First-principles data

Within r2SCAN+rVV10, a surface O atom (bonded to H and Si, and to Sn of the adsorbate; 0.3 Å below the adsorbate-free surface's top heavy atom; one of 2 alike) beside intact adsorbed SnF4 on α-cristobalite SiO2(101) with 4.9 single silanols per nm² (coverage 0.61 per nm²) is found to have an oxygen–hydrogen bond length of 0.97 Å, an oxygen–silicon bond length of 1.68 Å and an O–Sn(ads) bond length of 2.29 Å.